Calculated properties

Calculations on GeTe (space group R3m) (polar rhombohedral structure, in biaxial tension in (10-10), equal strains in the plane, free along its normal) with DFT (PBEsol) (remark: not checked against measurements; in r2SCAN an instability sets in before the peak) yield an ideal biaxial strength (first maximum of the true stress) of 4.83 GPa and an engineering strain at the ideal biaxial strength of 16 %.
With DFT (r2SCAN), we obtain for Al3Sc (space group Pm-3m) (L12 structure, in biaxial tension in (111), equal strains in the plane, free along its normal) (remark: not checked against measurements; in r2SCAN an instability sets in before the peak) an ideal biaxial strength (first maximum of the true stress) of 14.4 GPa, an engineering strain at the ideal biaxial strength of 20 % and a σ_ideal/M_biaxial of 0.061.